{"formula": "RbClO4", "sg": "I41/amd, tetragonal", "observed": "RbClO4 (Pnma): density = 3.04 g/cm³ (298 K)", "xc": "r²SCAN", "volumetric mass density [g/cm³]": 3.13, "decomposition energy (negative if stable) [meV/atom]": 46, "atomization energy per atom [eV/atom]": 2.92}
{"formula": "CsCd4As3", "sg": "P4/mmm, tetragonal", "xc": "GGA-PBE", "volumetric mass density [g/cm³]": 5.79, "decomposition energy (negative if stable) [meV/atom]": -15, "atomization energy per atom [eV/atom]": 1.84}
{"formula": "LaPd5Au2", "sg": "P4/mmm, tetragonal", "xc": "r2SCAN+rVV10", "volumetric mass density [g/cm³]": 12.91, "decomposition energy (negative if stable) [meV/atom]": 50, "atomization energy per atom [eV/atom]": 4.69, "density of states at the Fermi level [per eV per atom]": 0.44}
{"formula": "Th3Al2C2", "sg": "I4/mmm, tetragonal", "xc": "r²SCAN", "volumetric mass density [g/cm³]": 8.71, "decomposition energy (negative if stable) [meV/atom]": -2, "atomization energy per atom [eV/atom]": 6.20, "density of states at the Fermi level [per eV per atom]": 0.30}